CsCd4P3 [P4/mmm, No. 123] by r²SCAN+rVV10 => bulk-to-shear modulus ratio 1.80, longitudinal sound velocity vL 3.39 km/s, S-wave velocity VS 1.92 km/s, mean sound speed 2.13 km/s, θD 215 K, amorphous limit of the lattice thermal conductivity 0.46 W/m·K
Y2RuAuC [P4/mmm] by r2SCAN (remark: metallic, and in good metals electrons carry most of the heat) => bulk-to-shear modulus ratio 2.11, longitudinal sound velocity vL 4.92 km/s, S-wave velocity VS 2.65 km/s, mean sound speed 2.96 km/s, θD 329 K, amorphous limit of the lattice thermal conductivity 0.80 W/m·K
delta′-SrSiO3 [P21/c] by r2SCAN => bulk-to-shear modulus ratio 1.91, longitudinal sound velocity vL 6.06 km/s, S-wave velocity VS 3.37 km/s, mean sound speed 3.75 km/s, θD 467 K, amorphous limit of the lattice thermal conductivity 1.2 W/m·K
Ti5MoRu4 [P4/mmm, No. 123] by r2SCAN (remark: metallic, and in good metals electrons carry most of the heat) => bulk-to-shear modulus ratio 2.27, longitudinal sound velocity vL 6.43 km/s, S-wave velocity VS 3.39 km/s, mean sound speed 3.79 km/s, θD 461 K, amorphous limit of the lattice thermal conductivity 1.2 W/m·K
Pd2Zn6Al [C2/m, No. 12] by r2SCAN (remark: metallic, and in good metals electrons carry most of the heat) => bulk-to-shear modulus ratio 3.04, longitudinal sound velocity vL 4.38 km/s, S-wave velocity VS 2.10 km/s, mean sound speed 2.36 km/s, θD 288 K, amorphous limit of the lattice thermal conductivity 0.80 W/m·K
La8SnBi5 [I-4, No. 82] by r²SCAN+rVV10 (remark: metallic, and in good metals electrons carry most of the heat) => bulk-to-shear modulus ratio 1.93, longitudinal sound velocity vL 3.37 km/s, S-wave velocity VS 1.87 km/s, mean sound speed 2.08 km/s, θD 191 K, amorphous limit of the lattice thermal conductivity 0.38 W/m·K
SrLa4In5 [P4/mmm] by r2SCAN (remark: metallic, and in good metals electrons carry most of the heat) => bulk-to-shear modulus ratio 2.19, longitudinal sound velocity vL 3.38 km/s, S-wave velocity VS 1.80 km/s, mean sound speed 2.01 km/s, θD 190 K, amorphous limit of the lattice thermal conductivity 0.39 W/m·K
PdF5 [C2/c, No. 15] by r²SCAN+rVV10 => bulk-to-shear modulus ratio 1.68, longitudinal sound velocity vL 3.36 km/s, S-wave velocity VS 1.93 km/s, mean sound speed 2.15 km/s, θD 279 K, amorphous limit of the lattice thermal conductivity 0.76 W/m·K